Computed values

According to r²SCAN+rVV10, a tetragonal Bi2LaPd(101) slab [P4/nmm, tetragonal] has a surface energy of 0.9 J/m2.
According to r2SCAN meta-GGA, rhombohedral Co4MnSi2V [R-3m, rhombohedral] has a shear modulus of 121 GPa and a Young's modulus of 309 GPa.
According to r2SCAN meta-GGA, a monoclinic Ag8BiCd16Ga7S32(120) slab [Cm, monoclinic] has a surface energy of 0.4 J/m2.
According to B3LYP, tetragonal CaO24Pb7Ti8 [P4mm, tetragonal] has a volume of 14 Å³/atom.
At the HSE06 hybrid DFT level, monoclinic Ba2Br6Mg [P2_1/c, monoclinic] shows a calculated least direct gap of 5.71 eV.
According to r2SCAN meta-GGA, Sm5Tl4 [P63/mcm] has a density of 9.88 g/cm³, an energy above competing phases of 13 meV/atom and a states at Fermi level of 0.65 per eV per atom.
According to GGA-PBEsol, Hf2ZrNi4Si4 [Immm] has a shear modulus of 120 GPa and a Young's modulus of 297 GPa.
At the r2SCAN meta-GGA level, 1T-RhTe2 [P-3m1] shows a net magnetic moment of 0.0 μB/atom.